First-principles data

Formula & Symmetry & System & Theory & Remark & Result \\
\hline
N$_4$NbTaV$_2$ & Pm & - & DFT-PBE & - & a 7.437 Å; lattice constant b 2.872 Å; cell length c 7.438 Å; density 9.082 g/cc; average nearest-neighbor distance 2.112 Å; conventional unit-cell parameter β 96.43 degrees \\
GeTiO4 & P63mc & - & DFT (LDA) & - & theoretical direct gap E$_g$,dir 4.510 eV \\
AsBrNa$_4$ & I4/mmm & -2% biaxial strain in the (001) plane & vdW-DF-C09 & - & E$_{strained}$ − E$_{unstrained}$ 3.154 meV atom⁻¹; average in-plane normal stress (+ tensile, − compressive) -0.912 GPa \\
Pb$_3$Sn & C2/m & - & DFT-PBEsol & - & mean bond length between the Pb site and its 12 nearest neighbours 3.470 Å \\
ordered GaSe$_{0.5}$S$_{0.5}$ & - & isolated sheet, +2% biaxial strain in its plane & DFT-r2SCAN & doubtful & electron affinity 4.07 eV \\
PtPdSi2 & Pmc21 & - & DFT-PBE & - & cell volume per atom 15.2 A^3/atom \\
WC-type NTa & - & +0.5% biaxial strain in the (0001) plane & DFT-PBEsol & - & strain component in the direction normal to (0001) -0.182 % \\
Hg$_3$Sb$_2$ & Pn-3m & - & r2SCAN+rVV10 & doubtful & D(E) averaged from about 0.2 eV below to about 0.2 eV above E$_F$ 0.404 states/eV per atom \\